Crystal  Symmetry  System  Method  Nearest-neighbor N–Hf distance [angstrom]  k_stretch(N–Hf) for the nearest Hf [eV/Å²]  Distance between N and its 2nd closest neighboring Hf atom [angstrom]  N–Hf stretching force constant for the 2nd nearest Hf atom [eV/Å²]  d(N–Hf) for the 3rd nearest Hf atom [angstrom]  N–Hf stretching force constant for the 3rd nearest Hf atom [eV/Å²]
monoclinic HfO2  P21/c  N on O's site, threefold O site, charge -1  DFT-PBEsol  1.98  13.0  2.00  11.1  2.06  7.8